{"formula": "NbMoCo6", "sg": "P-6m2", "case": "-3.6% uniaxial strain along [11-20]", "xc": "DFT-PBE", "density of states N(E) averaged over approximately EF ± 0.2 eV [states/eV per atom]": 0.827, "near-EF spin polarization [%]": 4.78, "maximum local spin moment [μB]": 0.461, "strain energy [meV atom⁻¹]": 17.67, "longitudinal stress in uniaxial tension (+) or compression (−) [GPa]": -13.72}
{"formula": "Fe₈CN", "sg": "Fm3̄m, cubic", "xc": "DFT-r2SCAN", "density of states N(E) averaged over approximately EF ± 0.2 eV [states/eV per atom]": 0.648, "near-EF spin polarization [%]": -53.14, "maximum local spin moment [μB]": 3.141}
{"formula": "Sn₂PbSi₅ (tin lead silicide)", "sg": "P4̄2m, tetragonal", "xc": "DFT (LDA)", "density of states N(E) averaged over approximately EF ± 0.2 eV [states/eV per atom]": 0.023, "Poisson's ratio (Voigt–Reuss–Hill average)": 0.235, "speed of sound (longitudinal, polycrystalline) [km s⁻¹]": 5.114, "transverse elastic wave velocity in the polycrystal [km s⁻¹]": 3.009, "θD from elastic constants [K]": 341.9}
{"formula": "Ru2Ni", "sg": "P-3m1", "xc": "WC", "density of states N(E) averaged over approximately EF ± 0.2 eV [states/eV per atom]": 1.425, "mean Fermi velocity ⟨vF⟩ [10⁵ m/s]": 3.620}
{"formula": "HfZrIr₆B (hafnium zirconium iridium boride)", "sg": "P4mm, tetragonal", "xc": "DFT-PBEsol", "density of states N(E) averaged over approximately EF ± 0.2 eV [states/eV per atom]": 0.395}
{"formula": "WTiP₂Cl₂", "sg": "P6̄m2, hexagonal", "case": "keeping the WCrP₂Cl₂ lattice", "xc": "DFT-r2SCAN", "density of states N(E) averaged over approximately EF ± 0.2 eV [states/eV per atom]": 0.666}
{"formula": "TiWO₅ (titanium tungsten oxide)", "sg": "Amm2, orthorhombic", "xc": "DFT-r2SCAN", "density of states N(E) averaged over approximately EF ± 0.2 eV [states/eV per atom]": 0.053}
{"formula": "ordered HgTe₀.₅S₀.₅", "sg": "R3̄m, rhombohedral", "xc": "DFT-r2SCAN", "density of states N(E) averaged over approximately EF ± 0.2 eV [states/eV per atom]": 0.474, "mean Fermi velocity ⟨vF⟩ [10⁵ m/s]": 5.731}